First-principles data

Within r2SCAN0, Mg2Cd2Zn4Te5Se3 (Pm) (remark: doubtful: it includes the strain energy of another functional's geometry) is found to have a mixing energy relative to MgCdZn2Te4 and MgCdZn2Se4 in the R3m structure of 12.89 meV atom⁻¹.

Ba5BiSbO2 (Cm) was studied in DFT (r2SCAN), where its formation energy equals -1.9 eV per atom.

Within HLE16, S substituting for O (S_{O}) in Ba2IrZnO6 (No. 225) (doped with 16.7% sulfur) (remark: not the ground state) is found to have a total spin magnetic moment of the cell of 3 μB and a largest local magnetic moment (spin contribution) of 1.330 μB.

Within rev-vdW-DF2, Ti4Ta3NbTe4 (No. 107) is found to have a formation energy of -0.4 eV per atom.

Within hybrid DFT (HSE06), the (010) Ga5AlN3Sb3 surface (No. 8) (d_slab = 16.7 Å) is found to have an ionisation energy of 5.0 eV.

InAl5Sb6 (No. 6) was studied in HSE03, where its theoretical largest energy gap near the Fermi level equals 1.467 eV and its theoretical HOMO-LUMO gap equals 1.467 eV.

Within hybrid DFT (HSE06), Lu substituting for Ba (Lu_{Ba}) (12-fold site) in Ba3SrNb2O9 (No. 164) (substitution level 1/9) (remark: doubtful: it includes the strain energy of another functional's geometry) is found to have a ΔE_sub of 2.0 eV.

Within hybrid DFT (HSE06), Rh substituting for Si in Si2CN4 (Aea2) (25% Rh) is found to have a unit-cell parameter a of 5.619 Å, a unit-cell parameter b of 14.11 Å, a lattice parameter c of 4.879 Å, a mean distance between the dopant and its 4 nearest neighbours of 1.938 Å and a relative change in mean atomic volume of 2.889 %.

Within DFT (r2SCAN), a neutral O vacancy (V_{O}) (site 1 of 8) in Mg2CdZnO4 (No. 6) (relative to the pure elements, supercell of 64 atoms) is found to have a defect formation enthalpy ΔHf of 3.1 eV.

Au substituting for Ni (Au_{Ni}) (next to 3 Fe and 9 Ni) in FeCo3Ni8 (No. 162) (substitution level 1/24) was studied in DFT (r2SCAN), where its DOS near EF (about ±0.4 eV) equals 0.941 states/eV per atom, its spin polarization around the Fermi energy equals -67.79 % and its largest local magnetic moment (spin contribution) equals 3.115 μB.

The (111) surface of K2Po (Fm-3m) (14.3 Å film) was studied in WC, where its theoretical smallest valence-to-conduction band gap at the same k-point equals 1.696 eV.

Zr4PtSi (No. 124) was studied in DFT-PBEsol, where its DOS near EF (about ±0.4 eV) equals 0.993 states/eV per atom, its G_VRH equals 50.11 GPa, its aggregate Young's modulus Y (VRH) equals 134.5 GPa, its c11 equals 205.8 GPa, its c12 equals 124.5 GPa and its c13 equals 95.10 GPa.

Within PBEsol+SOC, Ag substituting for Mn (Ag_{Mn}) in MnGaGe (No. 129) (substitution level 1/8) (remark: doubtful: the result may owe much to the strain of another method's geometry) is found to have a total spin magnetic moment of the cell of 16.63 μB and a largest local magnetic moment (spin contribution) of 2.641 μB.

Within TM, the (110) face of PtGe2 (platinum digermanide) (No. 225) (d_slab = 10.6 Å) is found to have a DOS near EF (about ±0.2 eV) of 0.373 states/eV per atom.

Within PBEsol+DMFT, W substituting for Cr (W_{Cr}) in CrPt2Ni (No. 123) (doped with 12.5% tungsten) is found to have a maximum long-time d-shell magnetic moment in the paramagnetic phase of 3.656 μB and an instantaneous d-shell moment (maximum over sites) of 3.869 μB.

Sc3Zn4Si2 (No. 189) was studied in hybrid DFT (HSE06), where its theoretical Eg equals 0.0 eV.